Computed values

B2 CuSc (Pm-3m) was studied in PBEsol, where its c<sub>44</sub> equals 52.40 GPa, its polarization-averaged intraband plasma energy equals 5.233 eV, its orientation-averaged ρλ product equals 9.586 10⁻¹⁶ Ω m², its polycrystalline Poisson's ratio ν (Hill average) equals 0.307, its longitudinal sound velocity v<sub>l</sub> (polycrystalline) equals 5.359 km s⁻¹ and its transverse acoustic velocity v<sub>T</sub> in polycrystalline form equals 2.830 km s⁻¹.